Simulation summary

Within PBEsol ΔSCF on r²SCAN+rVV10 geometries, a surface Ti atom (bonded to 5 N, and to O of the adsorbate; 0.3 Å above the adsorbate-free surface's top heavy atom; one of 3 alike) beside the adsorbed product of the step RuO4 → RuO3* + O* on clean TiN(100) surface (adsorbed at an areal density of 0.86/nm²) (remark: its lab check passed, but had no case like this; may be in another magnetic state; its calibration, in a metal, may not carry over; the product may have lower forms) is found to have a Ti 2p3/2 core-level binding energy relative to EF (calibrated against one experimental peak) of 455.18 eV.
A surface Ti atom (bonded to 8 Si, and to O of the adsorbate; 0.1 Å above the adsorbate-free surface's top heavy atom; one of 2 alike) beside intact adsorbed MoO2Cl2 on bare (001) surface of C54-TiSi2 (adsorbed at an areal density of 0.64/nm²) was studied in PBEsol ΔSCF on r²SCAN+rVV10 geometries (remark: its lab check passed, but had no case like this; the thin slab distorts; the surface is metastable, as it has a lower form; partly dissociated, with a bond stretched by over 18%; its calibration, in a metal, may not carry over; at best metastable, as a reacted form is lower), where its Ti 2p3/2 core-level binding energy relative to EF (calibrated against one experimental peak) equals 454.11 eV.